formula; system; theory; electronic density of states near the Fermi level (within about 0.2 eV) [states/eV per atom]
Ta3V2C5; (100)-oriented film, around 9 Å thick, {211} surface in the parent cubic setting, substitutional Nb on the outermost Ta sites; r²SCAN; 0.341